We ran rev-vdW-DF2 on Ti(cyclo[CCHCHCHCH])Cl3 adsorbed on N/Ti-terminated TiN(100) (remark: this method missed its lab check) and found that its formation energy relative to Ti(s), CH4(g), HCl(g) and H2(g) is -1.46 eV. When Li on Ga's site in beta-Ga2O3 (C2/m) (on the Ga site with 6 O neighbours at a mean 2.00 Å, net spin 1 μB at charge -1 and 0 μB at charge -2, in a metastable form at charge -1) is calculated with hybrid DFT (HSE06) (remark: such values missed their lab check), the emission linewidth at 0 K for electron capture by the -1 charge state is 0.62 eV. We ran r2SCAN+rVV10 on rutile TiO2 with 2 Sc for Ti and 1 O vacancy in 8 formula units (lowest arrangement found, (001) film at -2% biaxial strain, space group Imm2) (remark: not checked against measurements) and found that its ECoN(Sc) is 6, its largest scandium shift from the ideal position is 0.08 Å and its largest oxygen shift from the ideal position is 0.17 Å. We ran rev-vdW-DF2 on the band of the O-H stretch of weakly hydrogen-bonded OH bonded to Si (one mode per cell) at the reacting site after the step O-H* + SiH2I2 → O-SiH2I* + HI on amorphous SiO2 with a surface OH density of 4.1 nm⁻² (1.5 nm² surface cell) (remark: such values missed their lab check in r2SCAN+rVV10; one small patch, and a learned potential made the glass; the product may have lower forms) and found that its ω_harm is 3472 1/cm.